First-principles data

Within HSE06 on r²SCAN geometries, the intrinsic stacking fault on (111) in GaSb (F-43m) is found to have a −eΔφ across the fault, going toward the cation face (φ = electrostatic potential) of -0.016 eV.
Within LDA on r²SCAN geometries, the intrinsic stacking fault on (111) in ZnS (F-43m) (under 2% compressive biaxial strain in the plane) is found to have a −eΔφ across the fault, going toward the cation face (φ = electrostatic potential) of -0.011 eV.
Within HSE06 on r²SCAN geometries, the three-layer (111) twin lamella in SiC (silicon carbide) (F-43m) (both faces together) is found to have a −eΔφ across the fault, going toward the cation face (φ = electrostatic potential) of 0.257 eV.
Within LDA on r²SCAN geometries, the coherent twin boundary on (111) in AlAs (F-43m) (a rotation twin) is found to have a −eΔφ across the fault, going toward the cation face (φ = electrostatic potential) of 0.023 eV.
Within PBEsol on r²SCAN geometries, the CTB on (111) in ZnTe (zinc telluride) (F-43m) (a rotation twin, under 2% compressive biaxial strain in the plane) is found to have a −eΔφ across the fault, going toward the cation face (φ = electrostatic potential) of -0.015 eV.
Within HSE06 on r²SCAN geometries, the ISF lying in the (111) plane of CdSe (cadmium selenide) (F-43m) is found to have a −eΔφ across the fault, going toward the cation face (φ = electrostatic potential) of 0.056 eV.
The twin-like I3 (T2) stacking fault on (0001) planes in ZnO (zinc oxide) (P63mc) was studied in PBEsol on r²SCAN geometries, where its −eΔφ across the fault, going toward the cation face (φ = electrostatic potential) equals -0.142 eV.
The CTB on (111) in GaP (gallium phosphide) (F-43m) (a rotation twin, under 3% tensile strain along the plane's normal, counting the work against that constant stress) was studied in HSE06 on r²SCAN geometries, where its −eΔφ across the fault, going toward the cation face (φ = electrostatic potential) equals 0.001 eV.
Within PBEsol on r²SCAN geometries, the I1 stacking fault on (0001) in BeO (beryllium oxide) (P63mc) (under 3% tensile strain along the plane's normal, counting the work against that constant stress) is found to have a −eΔφ across the fault, going toward the cation face (φ = electrostatic potential) of -0.095 eV.
Within PBEsol on r²SCAN geometries, the I2 stacking fault on (0001) in GaN (P63mc) (under 2% compressive biaxial strain in the plane) is found to have a −eΔφ across the fault, going toward the cation face (φ = electrostatic potential) of -0.122 eV.
Within HSE06 on r²SCAN geometries, the CTB on (111) in BN (boron nitride) (F-43m) (a rotation twin, under 3% tensile strain along the plane's normal, counting the work against that constant stress) is found to have a −eΔφ across the fault, going toward the cation face (φ = electrostatic potential) of 0.042 eV.
Within LDA on r²SCAN geometries, the CTB on (111) in CdTe (cadmium telluride) (F-43m) (a rotation twin, under 2% tensile biaxial strain in the plane) is found to have a −eΔφ across the fault, going toward the cation face (φ = electrostatic potential) of 0.010 eV.